HSE06 hybrid DFT gives Li2PbGeTeS2Se in Cm a mass per unit volume of 4.939 g/cc, a nearest-neighbor distance averaged over all atoms of 2.449 Å, a unit cell dimension a of 8.225 Å, a unit-cell parameter b of 9.318 Å, a length of lattice vector c of 6.338 Å and a conventional-cell β of 128.6 degrees. r2SCAN meta-GGA gives GeSi$_{2}$ in P2/m a mass per unit volume of 3.405 g/cc, a nearest-neighbor distance averaged over all atoms of 2.370 Å, a unit cell dimension a of 6.749 Å, a unit-cell parameter b of 3.900 Å, a length of lattice vector c of 9.545 Å and a conventional-cell β of 90.00 degrees. r2SCAN meta-GGA gives TiTe in P-6m2 a mass per unit volume of 6.857 g/cc, a nearest-neighbor distance averaged over all atoms of 2.793 Å, a unit cell dimension a of 3.674 Å, a length of lattice vector c of 3.634 Å and a mean bond length between the Te site and its 6 nearest neighbours of 2.793 Å. r2SCAN meta-GGA predicts that Hg2Pb2AsP2Sb in C2 has a mass per unit volume of 7.439 g/cc, a nearest-neighbor distance averaged over all atoms of 2.634 Å, a unit cell dimension a of 13.96 Å, a unit-cell parameter b of 6.160 Å, a length of lattice vector c of 6.226 Å and a conventional-cell β of 116.4 degrees. r2SCAN meta-GGA predicts that Cu2GeTe3 in P31m has a mass per unit volume of 5.971 g/cc, a nearest-neighbor distance averaged over all atoms of 2.562 Å, a unit cell dimension a of 7.323 Å, a length of lattice vector c of 6.977 Å and a mean bond length between the Te site and its 4 nearest neighbours of 2.605 Å. In experiments on Cu2GeTe3 (phase not stated), the density is 5.92 g/cm³. r2SCAN meta-GGA gives LaBiFe2O6 in R32 a mass per unit volume of 7.599 g/cc, a nearest-neighbor distance averaged over all atoms of 2.081 Å, a unit cell dimension a of 5.604 Å, a length of lattice vector c of 13.39 Å, an average distance from La to its 9 nearest neighbors of 2.659 Å and an average distance from Bi to its 9 nearest neighbors of 2.634 Å. r2SCAN meta-GGA gives Al$_{2}$Ni$_{3}$Y in Cmmm a mass per unit volume of 6.003 g/cc, a nearest-neighbor distance averaged over all atoms of 2.535 Å, a unit cell dimension a of 5.150 Å, a unit-cell parameter b of 8.511 Å, a length of lattice vector c of 4.026 Å and a mean bond length between the Al site and its 8 nearest neighbours of 2.510 Å. DFT (PBEsol) gives GaPSSe$_{3}$ in P1 a mass per unit volume of 4.161 g/cc, a nearest-neighbor distance averaged over all atoms of 2.183 Å, a unit cell dimension a of 5.634 Å, a unit-cell parameter b of 5.719 Å, a length of lattice vector c of 6.044 Å and a mean bond length between the P site and its 4 nearest neighbours of 2.181 Å.